First-principles data

LDA on r²SCAN+rVV10 geometries run on (111) slab in vacuum with 5 cation layers cleaved from bulk cubic HfO2 (space group P-43m), with 2 H2O taken up on each face per 44 Å² cell (remark: not checked against measurements) finished: bulk energy of the parent phase with respect to monoclinic P21/c bulk = 127.7 meV per cation